PBEsol on HSE06 geometries gives F on N's site next to P on N's site in wurtzite GaN [P63mc] (charge +1, spin 1/2, about C1 symmetry) (remark: this charge is never the stable one) a net unpaired spin on all fluorine atoms combined of 0.10 electrons, a net unpaired spin on all gallium atoms combined of 0.51 electrons, a net unpaired spin on all nitrogen atoms combined of 0.35 electrons and a net unpaired spin on all phosphorus atoms combined of 0.03 electrons.